{"formula": "Ti₄₈Al₁₂C₄₀ (amorphous)", "case": "amorphized by a melt-quench cycle", "xc": "PBEsol", "remark": "some light atoms bonded to each other; a learned potential made the glass", "typical nearest-neighbour Al–Al separation [Å]": 2.68, "typical interatomic distance from aluminum to the closest carbon [Å]": 2.05, "typical interatomic distance from aluminum to the closest titanium [Å]": 2.65, "typical nearest-neighbour C–C separation [Å]": 2.80, "typical interatomic distance from carbon to the closest titanium [Å]": 2.05, "typical nearest-neighbour Ti–Ti separation [Å]": 2.76}
{"formula": "ruthenium monoaluminide (RuAl)", "sg": "Pm3̄m, No. 221", "case": "randomly distributed substitutional Ru on Al sites, 11.8 per 100 lattice sites, i.e. 24% of the Al sublattice, ferromagnetic initialization", "xc": "PBEsol", "typical Al–Al nearest-neighbor distance [Å]": 2.91, "typical distance d(Al–Ru) to the closest Ru atom [Å]": 2.55, "typical Ru–Ru nearest-neighbor distance [Å]": 2.57}